DFT results

Task: estimate the scalar-relativistic r2SCAN result for a neutral W atom interacting with a neutral Bi atom in vacuum (μ < 0 if Bi is δ−, lowest-energy electronic solution found).
Answer: μ(R = 0.45 Å) -1.77 D, μ(R = 0.5 Å) 0.31 D, μ(R = 0.6 Å) -1.11 D, μ(R = 0.7 Å) -0.67 D, μ(R = 0.8 Å) -0.34 D and μ(R = 0.9 Å) -0.42 D

Q: What does rev-vdW-DF2 give for gaseous Ru(C9H15O2)3 (C9H15O2 has SMILES CCCCC(C(C)=O)=C(C)[O-]) (from the crystal with space group P-1, 2 formula units per primitive cell, hypothetical packing copied from the Co analogue)?
A: The electric dipole moment is 1.84 D and the mean Ru–O bond distance is 1.993 Å.

Task: estimate the PBE0-D3(BJ) result for gaseous Co(thd)2 (thd: 2,2,6,6-tetramethyl-3,5-heptanedionato).
Answer: electric dipole moment 0.00 D, HOMO energy, E_HOMO -6.40 eV, computed H-L gap 5.27 eV, ZPE correction to the electronic energy 1484.4 kJ mol⁻¹, standard molar entropy at 298 K 826 J/(mol K) and calculated harmonic wavenumber of the strongest IR absorption band 1618 cm^-1

Q: What does scalar-relativistic r2SCAN give for a neutral Se atom interacting with a neutral Hf atom in vacuum (μ < 0 if Hf is δ−, lowest-energy electronic solution found)?
A: The μ(R = 1.4 Å) is -0.41 D, the μ(R = 1.5 Å) is 1.08 D, the μ(R = 1.6 Å) is 1.78 D, the μ(R = 1.8 Å) is 2.71 D, the μ(R = 2 Å) is 3.48 D and the μ(R = 2.2 Å) is 4.30 D.

Task: estimate the scalar-relativistic r2SCAN result for a neutral P atom interacting with a neutral W atom in vacuum (μ < 0 if W is δ−, lowest-energy electronic solution found).
Answer: μ(R = 0.6 Å) 0.63 D, μ(R = 0.7 Å) 0.21 D, μ(R = 0.8 Å) 0.22 D, μ(R = 0.9 Å) 0.74 D, μ(R = 1 Å) 1.21 D and μ(R = 1.1 Å) 1.29 D

Q: What does ωB97M-V without VV10//ωB97X-D3(BJ) give for gaseous SnF(NH2) (name: amidofluorotin)?
A: The electric dipole moment is 2.93 D.

Task: estimate the ωB97M-V without VV10//ωB97X-D3(BJ) result for gaseous Zr(O)H (name: hydridooxozirconium).
Answer: electric dipole moment 5.04 D

Q: What does PBE0-D3(BJ) give for gaseous GaCl2(SMe)?
A: The electric dipole moment is 2.50 D, the HOMO energy, E_HOMO is -7.72 eV, the computed H-L gap is 6.14 eV, the ZPE correction to the electronic energy is 109.8 kJ mol⁻¹, the standard molar entropy at 298 K is 385 J/(mol K) and the calculated harmonic wavenumber of the strongest IR absorption band is 445 cm^-1.